compound & space group & system & functional & result \\
\hline
Ga$_2$AlP$_3$ & Pm & tin atom occupying an aluminum lattice site (site 1 of 2), 1/4 substitution & PET-OMAD-S (machine-learned potential) & substitution energy E$_{sub}$ 1.23 eV \\
AlB$_3$N$_4$ & R3m & arsenic atom occupying a nitrogen lattice site (site 2 of 4), 25% As doping & HSE06 hybrid DFT & calculated HOMO-LUMO gap 0.000 eV \\